Simulation summary

[DD-r2SCANH+SOC] PdZnF4 (space group I-4, No. 82), substitutional Br impurity at the F site, substituted fraction x = 1/16: computed maximum gap around the Fermi energy = 6.194 eV, computed HOMO-LUMO energy gap ΔEHL = 6.194 eV
[PBEsol+U] NbO (space group Pm-3m, No. 221): electronic density of states near the Fermi level (within about 0.4 eV) = 0.408 states/eV per atom